Q: What does DFT (r2SCAN) give for MoNb2Ni3Ru3W3 (P-1)?
A: The crystallographic density Dx is 12.83 g/cm^3, the average nearest-neighbor distance is 2.681 angstrom, the lattice parameter along the a axis is 5.409 angstrom, the b is 5.426 angstrom, the c lattice constant is 6.657 angstrom and the average nearest-neighbor distance around Mo (CN = 12) is 2.700 angstrom.

Q: What does DFT (r2SCAN) give for Be3Cd2MgSe6 (C2)?
A: The crystallographic density Dx is 4.691 g/cm^3, the average nearest-neighbor distance is 2.363 angstrom, the lattice parameter along the a axis is 12.89 angstrom, the b is 5.509 angstrom, the c lattice constant is 8.024 angstrom and the conventional unit-cell parameter β is 111.3 °.

Q: What does DFT (r2SCAN) give for AsGe4P3 (I4mm)?
A: The crystallographic density Dx is 5.152 g/cm^3, the average nearest-neighbor distance is 2.404 angstrom, the lattice parameter along the a axis is 5.065 angstrom, the c lattice constant is 11.52 angstrom, the average nearest-neighbor distance around P (CN = 5) is 2.535 angstrom and the average nearest-neighbor distance around As (CN = 5) is 2.565 angstrom.

Task: estimate the DFT (r2SCAN) result for MoRh (R-3m).
Answer: crystallographic density Dx 11.27 g/cm^3, average nearest-neighbor distance 2.739 angstrom, lattice parameter along the a axis 2.739 angstrom, c lattice constant 13.53 angstrom and minimum distance from Rh to any other atom 2.739 angstrom

Task: estimate the DFT (r2SCAN) result for AgAsMgO4 (Cmcm).
Answer: crystallographic density Dx 5.337 g/cm^3, average nearest-neighbor distance 1.820 angstrom, lattice parameter along the a axis 5.525 angstrom, b 8.984 angstrom, c lattice constant 6.797 angstrom and ⟨d⟩ from the Mg site to its 6 NNs 2.168 angstrom

In the lab, AuSn (δ, NiAs type, P63/mmc) shows a density of 11.74 g/cm³.
Task: estimate the DFT (PBEsol) result for AuSn (P2/m).
Answer: crystallographic density Dx 12.42 g/cm^3, average nearest-neighbor distance 2.996 angstrom, lattice parameter along the a axis 3.491 angstrom, b 3.362 angstrom, c lattice constant 3.597 angstrom and conventional unit-cell parameter β 91.19 °

Task: estimate the DFT (r2SCAN) result for GaPt2SrZn (I-4m2).
Answer: crystallographic density Dx 10.24 g/cm^3, average nearest-neighbor distance 2.696 angstrom, lattice parameter along the a axis 4.244 angstrom, c lattice constant 11.04 angstrom and ⟨d⟩ from the Ga site to its 8 NNs 2.774 angstrom

Task: estimate the DFT (r2SCAN) result for Ag2HgGeSe4 (I-4).
Answer: crystallographic density Dx 6.270 g/cm^3, average nearest-neighbor distance 2.490 angstrom, lattice parameter along the a axis 6.061 angstrom, c lattice constant 11.60 angstrom and ⟨d⟩ from the Se site to its 4 NNs 2.593 angstrom